Calculated properties

We ran ωB97M-V/C-PCM//B3LYP-D4 on hydrolysis of the Si–N bond in the silicon nitride cluster model Si(NH2)3-NHSiF3 by water in aqueous solution (3 further explicit waters, in pure water, associative path) (remark: this method missed its lab check; in ωB97M-V/SMD it lies below a neighboring minimum, so is no barrier from that side) and found that its free energy at 25 °C of the second activated complex (2 hydrogen transfers) relative to the sum of the individual reactant free energies is 72.3 kJ/mol.

When a Pt interstitial in wurtzite gallium mononitride (space group P6_3mc, No. 186) (in the lowest form on its migration path) is calculated with r²SCAN (remark: not checked against measurements), the P_min (q = 0), lowest principal value of the elastic dipole tensor P_ij (P > 0 for expansion) is 24.4 eV, the middle principal value of the elastic dipole tensor P_ij at q = 0 (positive = expands the crystal) is 24.6 eV and the P_1 in the 0 charge state (elastic dipole principal values ordered P_1 ≥ P_2 ≥ P_3, positive for dilatation of the crystal) is 34.8 eV.

When the Σ77 (645)[11-2] symmetric tilt grain boundary in bcc W is calculated with r²SCAN (remark: not checked against measurements), the work of separation (W_sep) is 5.13 J m⁻².

When the etch reaction Ru(s) + HCOOH(g) → Ru(HCOO)(g) + 0.5 H2(g) of elemental Ru in bulk form (space group P63/mmc) is calculated with r2SCAN+rVV10, the energy change of the overall reaction per etched atom is 5.61 eV.

We ran ωB97M-V//ωB97X-D3(BJ) on gaseous RhH(OAc)2 (name: bis(acetato)hydridorhodium) and found that its positive-ion energy change on relaxing from the neutral's geometry is -0.30 eV and its energy of the optimised anion relative to the vertically formed anion is -1.50 eV.

When tetragonal Ag1 Li2 Sn2 (space group I4_1/amd, No. 141) (r2SCAN structure) is calculated with r2SCAN + spin-orbit coupling + Boltzmann transport with a constant mean free path (remark: the same calculation in r2SCAN missed its lab check), the effective carrier density derived from the magnitude of the averaged Hall coefficient at 295 K is 0.949 ×10²² cm⁻³ and the Hall mobility per nm of mean free path at 295 K is 2.85 cm2/V·s.

When the initial uptake of dichlorobis(cyclopentadienyl)hafnium with no inhibitor on clean copper (111) versus OH-terminated amorphous HfO2 (6.7 OH/nm²) (precursor at 10 Pa) is calculated with transition-state theory on optB88-vdW//r2SCAN+rVV10 (no better than guessing on published processes) (remark: r2SCAN+rVV10 missed its lab check on sticking probabilities; first steps on ideal surfaces, not a film's selectivity; one patch of a glass that a learned potential made; the limits are for a further step that takes 1 s or no time; this approach missed its lab check on selectivity; uptake on Cu(111) may be too high), the lower bound on the base-10 logarithm of the uptake rate on Cu(111) relative to HfO2 at 150 °C is -9.2, the lower bound on the base-10 logarithm of the uptake rate on Cu(111) relative to HfO2 at 250 °C is -10.7, the lower bound on the base-10 logarithm of the uptake rate on Cu(111) relative to HfO2 at 350 °C is -9.9, the upper end of the range of log10(rate on Cu(111) / rate on HfO2) for uptake at 150 °C is -2.0, the upper end of the range of log10(rate on Cu(111) / rate on HfO2) for uptake at 250 °C is -2.6 and the upper end of the range of log10(rate on Cu(111) / rate on HfO2) for uptake at 350 °C is -2.9.

When polar orthorhombic (Pca21) ZrO2 with Ba on 3.12% of the cation sites and compensating vacancies on 1.56% of the O sites (clamped to the polar phase's (001) plane at 0% biaxial strain, in its own lowest orientation, one quasi-random Zr31BaO63 cell) is calculated with PBEsol (remark: not checked against measurements), the smallest pseudocubic lattice constant is 5.052 Å, the intermediate pseudo-cubic cell parameter is 5.098 Å and the largest of the three pseudocubic cell lengths is 5.276 Å.

We ran LAK on r2SCAN geometries on an O atom (of a hydroxyl; neighbours In at 2.19 Å (which has 6 O), In at 2.21 Å (6 O), In at 2.26 Å (6 O); H at 1.021 Å; 1.02 Å from the defect) at interstitial H (charge +1; as a hydroxyl; nearest metals Ga at 2.5 Å, Ga at 2.6 Å, In at 2.6 Å, In at 2.7 Å and In at 2.7 Å) in amorphous InGaZnO4 cooled from the melt at 3 K/ps (remark: such values missed their lab check; a learned potential made the glass) and found that its ¹⁷O quadrupole coupling C_Q (eQV_zz/h) is -3.10 MHz and its EFG asymmetry parameter η is 0.21.

We ran rev-vdW-DF2 on the reaction Ni(CH3N(CH3)CH2CHN(CH3)CH3)Cl2* → NiCl2* + CH3N(CH3)CH2CHN(CH3)CH3* on Si-terminated NiSi2(111) (remark: this method missed its lab check; the path may rise further; only an estimate, as no saddle converged) and found that its intrinsic activation energy of the surface step, from the adsorbed reactant is 0.01 eV.

When the adsorbed product of the step O-Hf(C5H5)(NMe2)2* + MeOH → O-Hf(C5H5)(NMe2)(OMe)* + HNMe2 (earlier: HfCp(NMe2)3 binds at O-H and loses NMe2 as HNMe2) on α-cristobalite SiO2(101) with 4.9 single silanols per nm² (coverage 0.61 per nm²) is calculated with r2SCAN on r2SCAN+rVV10 geometries (remark: the product may have lower forms), the E_vac(with adsorbate) − E_vac(without adsorbate) is -0.58 eV.

We ran RPBE ΔSCF on r2SCAN+rVV10 geometries on a Si atom (in ClH2Si; bonded to 2 H and Cl, and to Si of the surface) of reacted SiH2Cl2 (split into ClH2Si (on Ni and Si) and Cl (on Si)) on clean NiSi(010) surface (indexed in Pnma with b as the shortest axis) (coverage 0.89 per nm²) (remark: its lab check passed, but had no case like this; the thin slab distorts; the surface is metastable, as it has a lower form; other products may be lower) and found that its binding energy of the Si 2p3/2 photoemission line (zero at the Fermi level, calibrated using one measured line) is 100.67 eV and its XPS chemical shift of Si 2p3/2 from the substrate component is 1.00 eV.

When gaseous IF2⁻ (singlet, anion of: iodine difluoride) is calculated with ωB97X-D3(BJ), the harmonic frequency 1 of 4 (lowest to highest) is 192 1/cm, the harmonic frequency 2 of 4 (lowest to highest) is 192 1/cm, the harmonic frequency 3 of 4 (lowest to highest) is 408 1/cm and the harmonic frequency 4 of 4 (lowest to highest) is 446 1/cm.

We ran r²SCAN on a Zn interstitial in zinc-blende Si0.5Ge0.5 (an ordered alloy, net spin 0 μB at charge +2 and 1 μB at charge +1) (remark: one charge would lose its carrier to a band; such barriers missed their lab check, and real ones can be far lower) and found that its hole capture barrier E_b (classical, CCD, initial charge state q = +1) is 0.32 eV and its E_b (Marcus), hole capture, q = +1 is 0.28 eV.

When the reaction [CHO2]* + MoCl5 → Cl* + [CHO2]MoCl4* at a full inhibitor layer of HCOOH (bound by HCOOH → CHO2* + ½ H2; 7.2 per nm²) on bare Mo(110) surface (1.54 nm² cell, gas at 10 Pa) is calculated with transition-state theory on r2SCAN+rVV10 (remark: not checked against measurements; each molecule is taken to wait as the bound ion; from a constrained structure, not a true saddle; the constraint may raise the top; with estimated vibrations), the log10(k_rev/s⁻¹) at 400 °C is 10.4.

We ran ωB97M-V/SMD//B3LYP-D4 on the solution-phase reaction H2O2 + SiH2(SiH3)2 → SiH2(OOH)(SiH3) + SiH4 (solvent: water) (undissociated molecules at 1 mol/L in pure water, no explicit solvent) (remark: checked against only a few measurements) and found that its ΔG at 25 °C is -56.4 kJ/mol and its electronic reaction energy ΔE is -52.4 kJ/mol.

We ran r2SCAN+rVV10 on one He atom on free-standing graphene with a ten-atom hole (two fused rings) whose 8 rim atoms each carry one H (remark: r2SCAN+rVV10 missed its lab check on the few such cases measured) and found that its permeation transition-state energy relative to the gas phase is 0.084 eV, its adsorption energy E_ads in the physisorbed state (negative when bound) is -0.013 eV and its E_a for membrane permeation (from the physisorbed state) is 0.098 eV.

When amorphous indium gallium zinc oxide (In:Ga:Zn = 10:1:1 in atomic ratio) with interstitial oxygen (charge 0, as a peroxide ion, with O bonded to Ga at 1.87 Å, In at 2.24 Å, and O bonded to In at 2.21 Å, In at 2.30 Å) is calculated with r²SCAN (remark: a learned potential made the glass), the length of the O-O bond is 1.461 Å, the ω_max of the defect (harmonic, host fixed) is 940 1/cm and the mean atoms-in-molecules (AIM) charge of that oxygen is -0.71 e.

We ran r2SCAN + dilute-defect thermodynamics on Zr vacancy in ZrSi2 (space group Cmcm) (remark: this method missed its lab check on diffusion in compounds) and found that its E_f^eff (300 °C, stoichiometric) is 1.10 eV, its apparent activation energy of defect formation at 300 °C for a 0.2 at.% Si excess is 0.00 eV and its apparent activation energy of defect formation at 300 °C for a 0.2 at.% Zr excess is 3.30 eV.

We ran harmonic transition-state theory on r2SCAN+rVV10//rev-vdW-DF2 on the reaction Ti(CH3CH(CH3)O)2* → Ti(CH3CH(CH3)O)(CH3C(CH3)O)* + H* on N/Ti-terminated TiN(100) (remark: the same calculation in rev-vdW-DF2 missed its lab check on barriers; the barrier may be too low, as DFT didn't follow the whole path) and found that its log10 of the rate constant of the forward reaction in s⁻¹ at 200 °C is 4.0, its log10 of the rate constant of the forward reaction in s⁻¹ at 300 °C is 5.5 and its log10 of the rate constant of the forward reaction in s⁻¹ at 400 °C is 6.6.

We ran r²SCAN on an O atom (bonded to 3 Ga; 3.26 Å from the defect) at interstitial H (charge +1; as a hydroxyl; nearest metals Ga at 2.4 Å, Ga at 2.4 Å, Ga at 2.7 Å, Ga at 2.7 Å and Ga at 2.7 Å) in glassy Ga2O3 (remark: such values missed their lab check; a learned potential made the glass) and found that its ¹⁷O quadrupole coupling C_Q (eQV_zz/h) is 6.23 MHz and its EFG asymmetry parameter η is 0.18.

When an ordered monolayer of the phosphonic acid C8H19O3P (R-PO(OH)2 → RPO3H* + ½ H2, R = octyl) on bare Ta(110) is calculated with BEEF-vdW on rev-vdW-DF2 geometries (remark: not checked against measurements; a small difference, which magnifies errors), the incremental reaction energy per added molecule (3.72 → 4.35 nm⁻², negative if exothermic) is -4.3 eV and the incremental reaction energy per added molecule (4.35 → 5.21 nm⁻², negative if exothermic) is -0.7 eV.

We ran HSE06 (partly with r2SCAN force constants) + T-matrix and Boltzmann transport on Ge on Si's site in diamond cubic Si (space group Fd-3m) (neutral) (remark: the same calculation in r2SCAN missed its lab check) and found that its phonon thermal conductivity at 300 K and a defect density of 1 × 10¹⁷ cm⁻³ is 174 W/m-K, its κ_ph (T = 300 K, n_def = 1 × 10¹⁸ cm⁻³) is 172 W/m-K, its phononic thermal conductivity at 300 K with 1 × 10¹⁹ defects per cubic centimetre is 157 W/m-K, its k_ph (300 K, defect conc. 1e20 cm⁻³) is 107 W/m-K and its 300 K lattice thermal conductivity at a defect density of 1E21 cm-3 is 46.7 W/m-K.

When Hg substituting for Hf in monoclinic hafnium dioxide (net spin 0 μB at charge 0 and 1 μB at charge -1) is calculated with r²SCAN (remark: a lower electronic state was found; one vibration describes it poorly; the host also self-traps holes; such barriers missed their lab check, and real ones can be far lower), the hole capture barrier E_b (classical, CCD, initial charge state q = -1) is 0.05 eV.

When Ni substituting for Rh in cubic rhodium aluminide (RhAl) (space group Pm-3m, No. 221) is calculated with r²SCAN, the ΔV_rel, 216-site supercell is -2.3 Å^3, the shortest defect–Al distance is 2.55 Å and the net atomic charge of the Ni defect atom from Bader analysis is -1.25 e.

When Ta at the coincidence boundary between Ru (0001) and 3C-SiC (111) terminated by Si (one solute atom per 0.76 nm², matched at 4:3 surface cells, rotated by 30°, SiC strained by 1.4% and 1.4%) is calculated with PBEsol (remark: not checked against measurements; an idealized interface, with no sites tried inside the SiC), the min E_seg vs. substitutional solute in bulk Ru (E_seg < 0: segregation favored) is -0.94 eV.

We ran PBEsol (partly with r2SCAN force constants) + T-matrix and Boltzmann transport on a F interstitial in diamond-cubic germanium (charge -1, no free-carrier scattering, 1e20 defects/cm³, 300 K, relaxation-time approximation) (remark: the same calculation in r2SCAN missed its lab check on dopants that give free carriers; the host's gap nearly or wholly closes in this functional) and found that its 50% accumulation frequency of the lattice thermal conductivity is 1.1 THz and its mean free path below which phonons carry 50% of the heat is 690 nm.

We ran r2SCAN with semicore states on an O atom (bonded to 3 In and 1 Ga at 1.83 to 2.33 Å) in amorphous indium gallium zinc oxide with an atomic ratio of In:Ga:Zn = 2:1:1 (defect-free, quenched sample 4) (remark: such values missed their lab check; a learned potential made the glass) and found that its ¹⁷O quadrupole coupling C_Q (eQV_zz/h) is -2.50 MHz.

We ran r2SCAN with HSE06 band edges on B substituting for O in rutile titanium(IV) oxide (in the growth that favours it most, with chemical potentials relative to the elements of -0.83 eV for B and -3.71 eV for O) (remark: an unsure finite-size correction; not checked against measurements) and found that its energy of formation for net charge +5 with the electron chemical potential at the VBM is -13.62 eV and its energy of defect formation with the Fermi level at the gap centre is -5.18 eV.

When Na substituting for Zr in monoclinic zirconium oxide (with the pure elements as reservoirs) is calculated with rev-vdW-DF2 with HSE06 band edges (remark: an unsure finite-size correction; not checked against measurements), the energy of defect formation with the Fermi level at the gap centre is 7.33 eV and the stable charge state q at midgap E_F is -3 e.

We ran HSE06 on r2SCAN+rVV10 geometries on cubic zinc-blende AlN with 4.17% of the cations substituted by Zn and 2.08% by Ta (stress-free, one quasi-random Al45Zn2TaN48 cell) (remark: this method missed its lab check) and found that its calculated band gap E_g (counting any defect levels) is 3.0 eV.

When an isolated pair of neutral V and Ta atoms (lowest electronic state found, relative to the separate atoms) is calculated with scalar-relativistic CCSD(T) (remark: not checked against measurements; lacks spin-orbit coupling, which matters here; less sure, as one determinant describes the pair poorly), the two-body interaction energy at 1.5 Å separation is 5.040 eV, the two-body interaction energy at 1.8 Å separation is -1.605 eV and the two-body interaction energy at 2 Å separation is -1.961 eV.